First-principles data

[RPBE//rev-vdW-DF2] BN_ads → B_ads + N_ads on the (111) surface of iridium: ETS − EIS, with the adsorbed reactant as initial state = 1.06 eV
[DD-PBE0 on HSE06 geometries] Si-I, substitutional zinc atom adjacent to a substitutional zinc atom, charge -1, spin 1/2, about C2h symmetry, nucleus: Si with 4 Si at 2.34 to 2.36 Å, 3.8 Å from the atom with the most spin, mean of 4 alike (remark: probably depends on the cell's size): atomic spin population (Voronoi partitioning) = 0.011 electrons